Calculated properties

ωB97X-D3(BJ) predicts that the gas-phase ligand exchange TaBr5 + SiH2I2 → TaBr4I + SiH2BrI has a Ta–I internuclear separation for the new bond in the first-listed product of 2.61 Å, a Ta-I Mayer BO (bond formed, product 1) of 1.29, a Hirshfeld charge q(Ta) in the first product of 0.45 e, a length of the newly formed Si–Br bond in the second product of 2.20 Å, a Mayer bond order of the new Si-Br bond in the second product of 1.17 and a net charge on Si in the second product from Hirshfeld population analysis of 0.27 e.